BaNiGe2 in Cmcm, using the CaNiGe2 cell parameters | GGA-PBEsol | electronic DOS in a window of about ±0.2 eV centered on the Fermi energy 0.595 states/eV per atom | isotropic shear modulus μ (Hill approximation) 56.05 GPa | Young's modulus E in the Hill approximation 148.5 GPa | Voigt-Reuss-Hill Poisson ratio ν_VRH 0.325 | longitudinal acoustic velocity (polycrystalline average) 5.221 km s⁻¹ | polycrystalline shear wave velocity 2.661 km s⁻¹